calcium cobalt silicide (CaCoSi2) in P21/m, no. 11, (1 0 0) surface plane | RPBE | adsorption energy of whole NH3 in RPBE: -0.63 eV